molecular O$_2$ at an interstitial site in a-InGaZnO$_4$ generated with a cooling rate of 3 K/ps (located by a void, where at net charge 0 it sits as triplet molecular O$_2$, one end forming a 2.43 Å Zn–O bond and the other O free of metal bonds) was studied in DFT-r2SCAN (remark: a learned potential made the glass; not checked against measurements, and a related check on crystals missed; one site in one model; includes a lasting rearrangement of the glass), where its (0/-2) CTL below the CBM equals 0.45 eV and its (0/-1) CTL below the CBM equals 0.47 eV.
the N dopant at the O site of amorphous In-Ga-O with cation ratio In:Ga = 2:1 (O site originally coordinated by two Ga at 1.86 and 1.94 Å and one In at 2.26 Å) was studied in HSE06 (relaxed in HSE06) (remark: a learned potential made the glass; not checked against measurements, and a related check on crystals missed; the RPA puts such levels lower in energy; one site in one model), where its (+1/-1) CTL below the CBM equals 0.52 eV.
the F dopant at the O site of amorphous In-Ga-O with cation ratio In:Ga = 1:1 (O site originally coordinated by two Ga at 1.84 and 1.85 Å and one In at 2.18 Å) was studied in DFT-r2SCAN (remark: a learned potential made the glass; not checked against measurements; one site in one model; in a larger cell the conduction band may take its electrons), where its (+1/-1) CTL below the CBM equals -1.03 eV.
the F dopant at the O site of amorphous Ga-Zn-O with cation ratio Ga:Zn = 1:1 (O site originally coordinated by two Ga at 1.84 and 1.89 Å and one Zn at 1.91 Å) was studied in DFT-HSE06 (remark: a learned potential made the glass; not checked against measurements; one site in one model; includes a lasting rearrangement of the glass), where its (+1/-1) CTL below the CBM equals -0.07 eV.
the N dopant at the O site of amorphous In-Zn-O with cation ratio In:Zn = 1:3 (O site, d(O–Zn) = 1.93, 1.96, 2.19 Å and d(O–In) = 2.17 Å in the defect-free cell) was studied in DFT-HSE06 (remark: a learned potential made the glass; not checked against measurements, and a related check on crystals missed; a single hole may be bound too weakly; one site in one model), where its (+1/0) CTL below the CBM equals 0.30 eV, its (0/-1) CTL below the CBM equals 0.55 eV, its (+1/0) CTL above the VBM equals 1.77 eV and its (0/-1) CTL above the VBM equals 1.52 eV.
Within rev-vdW-DF2, potassium ad-atom on a free-standing single sheet of hexagonal BN (remark: the conduction band edge is a weakly bound state; such values missed their lab check) is found to have a (+1/0) CTL below the CBM of 1.99 eV.
Within DFT-HSE06, O_i defect in amorphous In-Ga oxide, cation ratio In:Ga = 1:5 (site geometry at q = 0: peroxide, O(1)–Ga 1.89 Å, O(1)–In 2.19 Å, O(2)–Ga 1.92, 1.99 Å) (remark: a learned potential made the glass; not checked against measurements, and a related check on crystals missed; the RPA puts such levels lower in energy; one site in one model) is found to have a (0/-2) CTL below the CBM of 1.48 eV.
the N dopant at the O site of amorphous Ga-Zn-O with cation ratio Ga:Zn = 2:1 (O site originally coordinated by two Ga at 1.83 and 1.94 Å and one Zn at 2.09 Å) was studied in DFT-r2SCAN (remark: a learned potential made the glass; not checked against measurements, and a related check on crystals missed; a single hole may be bound too weakly; one site in one model), where its (0/-1) CTL below the CBM equals 1.00 eV and its (0/-1) CTL above the VBM equals 1.05 eV.
interstitial O in amorphous In-Ga-Zn oxide (In:Ga:Zn = 2:3:1) (at a site where it rests at charge 0 as a peroxide ion, with O bonded to In at 2.12 Å, In at 2.19 Å, and O bonded to Ga at 2.00 Å, Ga at 2.03 Å) was studied in DFT-r2SCAN (remark: a learned potential made the glass; not checked against measurements, and a related check on crystals missed; a single hole may be bound too weakly; one site in one model), where its (0/-1) CTL below the CBM equals 0.86 eV, its (-1/-2) CTL below the CBM equals 1.09 eV, its (0/-1) CTL above the VBM equals 0.73 eV and its (-1/-2) CTL above the VBM equals 0.51 eV.
the N dopant at the O site of amorphous In-Ga-O with cation ratio In:Ga = 1:2 (mean value over the sites) was studied in DFT-HSE06 (remark: a learned potential made the glass; not checked against measurements, and a related check on crystals missed; the RPA puts such levels lower in energy), where its (+1/-1) CTL below the CBM equals 1.05 eV.
an interstitial O2 molecule in amorphous In-Ga-Zn oxide (In:Ga:Zn = 3:2:1) (at a site beside a void where it rests at charge 0 as a triplet O2 molecule, with O bonded to no metal, and O bonded to no metal) was studied in DFT-r2SCAN (remark: a learned potential made the glass; not checked against measurements, and a related check on crystals missed; one site in one model), where its (0/-2) CTL below the CBM equals 0.38 eV, its (0/-1) CTL below the CBM equals 0.49 eV and its (-1/-2) CTL below the CBM equals 0.27 eV.
N on O's site in amorphous In-Ga-Zn oxide (In:Ga:Zn = 1:4:1) (at an O site originally bonded to Ga at 1.80 Å, Ga at 1.81 Å, Ga at 2.03 Å) was studied in DFT-r2SCAN (remark: a learned potential made the glass; not checked against measurements, and a related check on crystals missed; a single hole may be bound too weakly; one site in one model; includes a lasting rearrangement of the glass), where its (+1/0) CTL below the CBM equals 0.65 eV and its (+1/0) CTL above the VBM equals 1.03 eV.